| crystal | symmetry | system | theory | remark | result |
|---|---|---|---|---|---|
| amorphous In-Ga-Zn-O (In:Ga:Zn = 1:2:1) | - | O atom (neighbours Ga at 1.82 Å (which has 4 O), Zn at 1.95 Å (3 O), Ga at 2.07 Å (6 O); 2.59 Å from the defect) at interstitial H (charge -1; as H on metal; nearest metals Ga at 1.6 Å, Zn at 2.2 Å, Zn at 2.6 Å, Ga at 3.1 Å and Ga at 3.2 Å) | DFT (r2SCAN) | not checked against measurements; a learned potential made the glass; usually not the lowest form at this charge; includes a lasting rearrangement of the glass; without the cell's charged background, about 0.2 eV higher per unit of positive charge; with the core hole its sign may differ | initial-state O 1s core-level shift (CLS) from the mean O binding energy in the defect-free film -0.42 eV; change in the atom's initial-state O 1s binding energy on introducing the defect -1.23 eV |
| bare (-111) surface of monoclinic HfO2 | - | C atom (bonded to O and W, and to O of the surface) of intact adsorbed W(CO)6, 0.76 nm⁻² coverage | r²SCAN ΔSCF on r²SCAN+rVV10 geometries | its lab check passed, but had no case like this; less sure, as electrons probably drifted into a level that the hole pulls down | BE(C 1s) relative to E_vac of the surface prior to adsorption (single-line experimental calibration) 292.28 eV |
| Ge(100)-p(2×2) (clean, buckled dimers) | - | band of the symmetric Hf-N stretch of N bonded to two C and Hf (mixed with the rock of CH3 bonded to N; symmetric N-C stretch of CH3 bonded to N; one mode per cell) at the reacting site after the step Hf(NMe2)4 → Hf(NMe2)3* + NMe2*, cell area 1.3 nm² | DFT (PBEsol) | not checked against measurements; another conformer than in r2SCAN+rVV10; the product may have lower forms | IR intensity per cell from the dynamic dipole normal to the surface 11 km/mol |
| SiO2(101) (α-cristobalite, 4.9 single silanols/nm²) | - | band of the N-Si stretch of SiH bonded to two N and O (mixed with the symmetric N-C stretch of CH3 bonded to N; one mode per cell) at the reacting site after the step Hf-O-H* + SiH(NMe2)3 → Hf-O-SiH(NMe2)2* + HNMe2 (earlier: HfCl4 binds at O-H and loses Cl as HCl, then H2O replaces the grafted group's Cl with OH, releasing HCl (three times)), cell area 1.6 nm² | rev-vdW-DF2 | such values missed their lab check in r2SCAN+rVV10; the product may have lower forms | wave number (harmonic) 590 cm-1 |
| Ta impurity at a Σ19 [1-10](331) symmetric tilt GB in fcc Cu | - | Cu substitutional site, 3.3 Å off the boundary plane, 1 solute/1.11 nm² | DFT (r2SCAN) | this method missed its lab check | segregation energy relative to a substitutional site in bulk Cu (negative = favorable segregation) -0.10 eV |
| monoclinic ZrO2 | P21/c | C–Y complex (C_O–Y_Zr), net charge +3, at the O lattice position having 3 Zr atoms 2.05 to 2.16 Å away | DFT (r2SCAN) | such values missed their lab check | initial-state chemical shift of the oxygen 1s binding energy for one atom 1.5 Å from the centre of the defect, referenced to the perfect lattice 3.08 eV; initial-state chemical shift of the oxygen 1s binding energy for one atom 2.0 Å from the centre of the defect, referenced to the perfect lattice 0.43 eV; initial-state chemical shift of the oxygen 1s binding energy for one atom 2.4 Å from the centre of the defect, referenced to the perfect lattice 0.46 eV; initial-state chemical shift of the oxygen 1s binding energy for one atom 2.9 Å from the centre of the defect, referenced to the perfect lattice 2.92 eV; initial-state chemical shift of the oxygen 1s binding energy for one atom 3.0 Å from the centre of the defect, referenced to the perfect lattice 0.42 eV; initial-state chemical shift of the oxygen 1s binding energy for one atom 3.1 Å from the centre of the defect, referenced to the perfect lattice 0.39 eV |
| TiN(111) with a full layer of O on the sites of the next N layer and H on one O in three | - | band of the antisymmetric Si-C stretch of CH3 bonded to Si (mixed with the rock of CH3 bonded to Si; 2 modes per cell) at the reacting site after the step O-H* + SiMe3(NMe2) → O-SiMe3* + HNMe2, cell area 0.9 nm² | r²SCAN+rVV10 | such values missed their lab check in r2SCAN+rVV10; an idealized termination; the product may have lower forms | intensity-weighted band centre (harmonic) 688 cm-1; harmonic wavenumber ν̃ of the deuterated analogue (D instead of H) 557 cm-1 |
| α-Al2O3 with a hydroxylated (1-102) facet carrying terminal OH at 4.1 nm⁻² and bridged OH at 4.1 nm⁻² | - | O atom (bonded to H and C, and to Al of the surface; accepting an H bond from O, donating an H bond to O) of intact adsorbed MeOH, 0.82 nm⁻² coverage | HSE06 ΔSCF on r²SCAN+rVV10 geometries | - | BE(O 1s) relative to E_vac of the surface prior to adsorption (single-line experimental calibration) 538.52 eV; ΔEB(O 1s) relative to the substrate line 2.76 eV |
| clean (110) surface of molybdenum | - | band of the umbrella of CH3 bonded to N (one mode per cell) at the reacting site after the step NMe2* → NMe* + CH3* (earlier: NMe2 is adsorbed alone), cell area 1.1 nm² | rev-vdW-DF2 | not checked against measurements; the product may have lower forms | IR intensity per cell from the dynamic dipole normal to the surface 2.3 km/mol |
| SiO2 film on a relaxed Si0.75Ge0.25(001) substrate | - | O atom (bonded to 2 Si at 1.63 to 1.67 Å with an angle of 116°; 3.1 Å from the defect's centre; 0.4 Å into the amorphous SiO2 from the interface) at a Ge dangling bond (backed by two Si and one Ge) (charge +1; 1.8 Å into the Si0.75Ge0.25 from the interface) in a stack | hybrid DFT (HSE06) | one small model of the interface; the alloy is an ordered stand-in | q_IAO(O) in the ground state -0.89 e |
| AlN | - | Al-site Sr, charge 0, spin 1/2, about Cs symmetry, nucleus: Al with 4 N at 1.87 to 1.90 Å, 3.19 Å from the atom with the most spin | PBEsol on HSE06 geometries | - | ²⁷Al quadrupolar coupling constant 2.11 MHz; net unpaired spin inside the atomic Voronoi polyhedron 0.000 electrons |
| bare hexagonal La2O3(0001) | - | surface O atom (bonded to 2 La, and to Mo of the adsorbate; 1.0 Å above the adsorbate-free surface's top heavy atom) beside intact adsorbed MoF6, coverage 0.83 per nm² | r²SCAN ΔSCF on r²SCAN+rVV10 geometries | its lab check passed, but had no case like this; partly dissociated, with a bond stretched by over 18%; the substrate's O line converged slowly; at best metastable, as a reacted form is lower; a bond of the surface opens | O 1s initial-state shift vs. the substrate line 2.51 eV |
| amorphous indium-zinc oxide (1:1 In:Zn) | - | O atom (bonded to 2 In and 2 Zn; 2.88 Å from the defect) at an O vacancy (charge +2; the missing O was bonded to 2 In and 2 Zn; nearest metals In at 2.2 Å, Zn at 2.3 Å, Zn at 2.5 Å, In at 2.7 Å and Zn at 2.9 Å) | HSE06 on r²SCAN geometries | such values missed their lab check; a learned potential made the glass; includes a lasting rearrangement of the glass | ¹⁷O NMR quadrupolar coupling parameter C_Q -1.94 MHz |
| clean Si(100)-p(2×2) (buckled dimers) + 5.1 HBr/nm² | - | recoil ejection of H from the surface, 1.18 nm² slab at 0 K, H launched at 3.932 eV along the outward normal from 1.07 Å below the top atom, 1 bond to substrate Si, single run | r²SCAN molecular dynamics | - | H restoring force (t = 2.04 fs) 2.69 eV/Å; H restoring force (t = 4.53 fs) 2.78 eV/Å; H restoring force (t = 8.01 fs) 1.30 eV/Å; H restoring force (t = 14.46 fs) 0.59 eV/Å; H restoring force (t = 54.9 fs) -0.18 eV/Å; H restoring force (t = 72.96 fs) -0.05 eV/Å |
| gaseous SnFBr2 | - | name: dibromofluorotin | binary-encounter-Bethe (BEB) theory on G0W0 levels//ωB97X-D3(BJ) | not checked against measurements | electron energy E_max at peak ionization cross section 66 eV |
| BH3* dissociating to BH2* + H* on Ru(10-15) at 2.4 Me-amd/nm² | - | 1.69 nm² cell, Me-amd: N,N'-dimethylacetamidinate | harmonic transition-state theory on optB88-vdW//rev-vdW-DF2 | the same calculation in rev-vdW-DF2 missed its lab check on clean surfaces' barriers; any barrier to entering the layer is left out | log10 of the probability of reaction per impinging gas molecule at 300 °C, provided the layer does not block it 0.0 |